Q: What does optPBE-vdW give for Fe<sub>3</sub>Ta<sub>2</sub>La(110) surface (No. 123) (film 6.4 angstroms in thickness)?
A: The WF is 3.78 eV.

Task: estimate the GGA-PBEsol result for Pd<sub>2</sub>Nb(010) surface (No. 71) (film 9.8 angstroms in thickness).
Answer: WF 4.50 eV

Q: What does r²SCAN give for the (110) surface of Co5Ga4Al (P4/mmm) (8.0 Å film)?
A: The WF is 4.92 eV.

Q: What does HSE give for ZnCu<sub>2</sub>Au(110) surface (No. 47) (film 8.7 angstroms in thickness)?
A: The WF is 4.78 eV.